Computed values

| crystal | space group | theory | remark | formation energy [eV atom⁻¹] |
|---|---|---|---|---|
| Fe2Co3Au3 | Pmmm | GGA-PBEsol | doubtful: it includes the strain energy of another functional's geometry | 0.17 |
| CaCr$_{2}$B$_{2}$O$_{7}$ | R$\bar{3}$c | PBE+U | - | -2.59 |
| YAlN$_{2}$ | P3m1 | PET-OMAD-S (machine-learned potential) | - | -1.32 |
| AlB$_{3}$N$_{3}$P | P$\bar{6}$m2 | rev-vdW-DF2 | - | 1.37 |
| LuRu$_{3}$Si$_{2}$ | P6/mmm | rVV10 | doubtful: it includes the strain energy of another functional's geometry | -0.49 |
| HfSi3C2Ge2 | P3m1 | GGA-PBE | doubtful: it includes the strain energy of another functional's geometry | 0.06 |
| VWMo2Si8 | I-4m2 | GGA-PBE | - | -0.43 |
| CdSn2ZnO4 | Pmm2 | r²SCAN+D3(BJ) | - | -1.20 |
| Sr2HfSnO6 | I4/m | GGA-PBE | doubtful: it includes the strain energy of another functional's geometry | -2.76 |
| InGa$_{4}$P$_{2}$Sb$_{3}$ | R3m | DFT-LDA | doubtful: it includes the strain energy of another functional's geometry | -0.16 |
| CdSc$_{2}$SnO$_{6}$ | P$\bar{6}$m2 | r2SCAN meta-GGA | - | -2.46 |
| H$_{12}$CrN$_{4}$Cl$_{2}$I | C2/m | GGA-PBEsol | - | -0.66 |